Computed values

Task: estimate the r²SCAN result for a (001) slab of MnGaGe in I4/mmm (thickness t = 11.5 Å).
Answer: electronic density of states near the Fermi level (within about 0.2 eV) 0.404 states/eV per atom and maximum site-projected spin moment 3.593 μB

Q: What does GGA-PBEsol give for a (001) slab of PdAu₂In₆ in Immm (thickness t = 20.6 Å)?
A: The electronic density of states near the Fermi level (within about 0.2 eV) is 0.419 states/eV per atom.

Q: What does GGA-PBEsol give for a (101) slab of Ti₄RuPd in P4/mmm (thickness t = 8.7 Å)?
A: The electronic density of states near the Fermi level (within about 0.2 eV) is 0.955 states/eV per atom.

Q: What does GGA-PBEsol give for a (110) slab of ScNbRuRh in F-43m (thickness t = 13.4 Å) (remark: doubtful)?
A: The electronic density of states near the Fermi level (within about 0.2 eV) is 0.769 states/eV per atom.

Task: estimate the GGA-PBEsol result for PrPd₂Si₂ in I4/mmm (remark: not the ground state).
Answer: electronic density of states near the Fermi level (within about 0.2 eV) 3.003 states/eV per atom, near-EF spin polarization 79.60 % and maximum site-projected spin moment 1.844 μB

Q: What does HISS give for a (110) slab of half-Heusler TiNiSb (thickness t = 12.5 Å)?
A: The electronic density of states near the Fermi level (within about 0.2 eV) is 0.320 states/eV per atom.

Q: What does GGA-PBEsol give for the (001) surface of Zr3Zn2O in P4132 (7.2 Å film)?
A: The electronic density of states near the Fermi level (within about 0.2 eV) is 0.808 states/eV per atom.

Q: What does GGA-PBEsol give for a (110) slab of Y₅CuGa₄ in P4/mmm (thickness t = 7.4 Å)?
A: The electronic density of states near the Fermi level (within about 0.2 eV) is 0.985 states/eV per atom.

Q: What does HSE give for a (101) slab of RuNi₄Al₅ in P4/mmm (thickness t = 11.4 Å)?
A: The electronic density of states near the Fermi level (within about 0.2 eV) is 0.333 states/eV per atom.

Task: estimate the GGA-PBEsol result for the (100) surface of LaRu2GeSi in I4mm (8.5 Å film).
Answer: electronic density of states near the Fermi level (within about 0.2 eV) 0.804 states/eV per atom

Q: What does r²SCAN give for a slab model of the (001) surface of NbNi₃ (approx. thickness 14 Å, Sn instead of the outermost Nb)?
A: The electronic density of states near the Fermi level (within about 0.2 eV) is 0.707 states/eV per atom.

Task: estimate the GGA-PBEsol result for a (10-10) slab of Sc₃RuRh₂Ga₃ in P-62m (thickness t = 6.3 Å).
Answer: electronic density of states near the Fermi level (within about 0.2 eV) 0.636 states/eV per atom

Q: What does LDA give for Co₃Ni₂Si₅ in P4/mmm?
A: The electronic density of states near the Fermi level (within about 0.2 eV) is 0.647 states/eV per atom.

Q: What does GGA-PBEsol give for a (010) slab of PtNi₅Al₆ in Cmmm (thickness t = 18.5 Å)?
A: The electronic density of states near the Fermi level (within about 0.2 eV) is 0.441 states/eV per atom.

Q: What does LDA give for a (100) slab of SrMgPdSi₂ in I-4m2 (thickness t = 6.3 Å)?
A: The electronic density of states near the Fermi level (within about 0.2 eV) is 0.407 states/eV per atom.

Task: estimate the r²SCAN result for a (100) slab of CeOBiS₂ in P4/nmm (thickness t = 8.1 Å).
Answer: electronic density of states near the Fermi level (within about 0.2 eV) 0.770 states/eV per atom, near-EF spin polarization 65.12 % and maximum site-projected spin moment 0.702 μB

Q: What does GGA-PBEsol give for a slab model of the (10-10) surface of AuPd₂InSn₂ (roughly 12 angstroms thick, using the ordered phase's crystallographic axes, outermost tin atoms replaced by lead) (remark: doubtful: the cells may differ in a second way, such as a distortion that only some of them made, so their differences needn't come from the stated change)?
A: The electronic density of states near the Fermi level (within about 0.2 eV) is 0.333 states/eV per atom.

Task: estimate the LDA result for the (101) surface of SrRh2As2 in I4/mmm (19.1 Å film).
Answer: electronic density of states near the Fermi level (within about 0.2 eV) 0.535 states/eV per atom

Task: estimate the r²SCAN result for a slab model of the (10-10) surface of GdLa₂O₃ (ca. 9 Å thick, in the ordered crystal's own setting).
Answer: electronic density of states near the Fermi level (within about 0.2 eV) 0.301 states/eV per atom, near-EF spin polarization 10.77 % and maximum site-projected spin moment 6.961 μB

Task: estimate the r2SCAN+D3(BJ) result for a (100) slab of V₅Sn in Cmmm (thickness t = 4.3 Å).
Answer: electronic density of states near the Fermi level (within about 0.2 eV) 1.101 states/eV per atom

Q: What does N12 give for a (110) slab of BaLa₈Ir₄ in C2/m (thickness t = 12.3 Å)?
A: The electronic density of states near the Fermi level (within about 0.2 eV) is 0.936 states/eV per atom.

Q: What does GGA-PBEsol give for a (110) slab of TiIrPdCu in F-43m (thickness t = 4.3 Å)?
A: The electronic density of states near the Fermi level (within about 0.2 eV) is 0.623 states/eV per atom.

Q: What does r2SCAN+rVV10 give for a (10-11) slab of Ni₂AuSn₄ in R-3m (thickness t = 7.2 Å)?
A: The electronic density of states near the Fermi level (within about 0.2 eV) is 0.400 states/eV per atom.

Q: What does HISS give for IrPdCuGa in F-43m?
A: The electronic density of states near the Fermi level (within about 0.2 eV) is 0.247 states/eV per atom and the average Fermi velocity is 7.920 10⁵ m/s.